DFT results

| compound | symmetry | theory | result |
|---|---|---|---|
| strontium bismuth oxide (Sr3BiO6) | R-3 | DFT (r2SCAN) | principal EFG component V_zz at the Sr site -3.36 ×10²¹ V/m²; asymmetry parameter of the electric field gradient at Sr 0.80; Sr quadrupolar coupling constant C_Q (absolute value) 24.8 MHz; highest Sr NQR frequency 3.90 MHz |
| calcium protactinium molybdenum oxide (CaPaMo2O8) | I-4 | r2SCAN+U | principal EFG component V_zz at the Ca site 0.125 ×10²¹ V/m²; asymmetry parameter of the electric field gradient at Ca 0.00; Ca quadrupolar coupling constant C_Q (absolute value) 0.123 MHz; highest Ca NQR frequency 0.026 MHz |
| yttrium silver tin selenide (YAg2Sn3Se6) | C2/m | r2SCAN+rVV10 | principal EFG component V_zz at the Ag site -1.24 ×10²¹ V/m²; asymmetry parameter of the electric field gradient at Ag 0.47; principal EFG component V_zz at the Y site 1.72 ×10²¹ V/m²; asymmetry parameter of the electric field gradient at Y 0.49 |
| hafnium tin carbide (Hf3SnC2) | P63/mmc | DFT (r2SCAN) | principal EFG component V_zz at the Sn site -28.6 ×10²¹ V/m²; asymmetry parameter of the electric field gradient at Sn 0.00; principal EFG component V_zz at the C site 0.42 ×10²¹ V/m²; asymmetry parameter of the electric field gradient at C 0.00 |
| K2SrTa2O7 | I4/mmm | DFT (r2SCAN) | principal EFG component V_zz at the K site 0.141 ×10²¹ V/m²; asymmetry parameter of the electric field gradient at K 0.00; K quadrupolar coupling constant C_Q (absolute value) 0.206 MHz; highest K NQR frequency 0.103 MHz; principal EFG component V_zz at the Sr site 1.06 ×10²¹ V/m²; asymmetry parameter of the electric field gradient at Sr 0.00 |
| Tb-Au-Al compound TbAuAl | Pnma | DFT (r2SCAN) | principal EFG component V_zz at the Al site 1.66 ×10²¹ V/m²; asymmetry parameter of the electric field gradient at Al 0.27; Al quadrupolar coupling constant C_Q (absolute value) 5.87 MHz; highest Al NQR frequency 1.74 MHz |
| Cl2GeIK | P21/m | r2SCAN+rVV10 | principal EFG component V_zz at the K site 0.79 ×10²¹ V/m²; asymmetry parameter of the electric field gradient at K 0.54; K quadrupolar coupling constant C_Q (absolute value) 1.16 MHz; highest K NQR frequency 0.606 MHz; principal EFG component V_zz at the Ge site -9.40 ×10²¹ V/m²; asymmetry parameter of the electric field gradient at Ge 0.04 |
| B2Li3LuO6 | P21/c | DFT (r2SCAN) | principal EFG component V_zz at the Lu site -16.1 ×10²¹ V/m²; asymmetry parameter of the electric field gradient at Lu 0.64; Lu quadrupolar coupling constant C_Q (absolute value) 1356 MHz; highest Lu NQR frequency 278 MHz; principal EFG component V_zz at the B site 2.76 ×10²¹ V/m²; asymmetry parameter of the electric field gradient at B 0.03 |